DFT results

We ran PBEsol0+SOC on Al₂Ga₂SnSb₂Te [C2, #5] and found that its energy of mixing from Ga4SnSb2Te and Al4SnSb2Te in the I-42m structure is 1.558 meV/atom.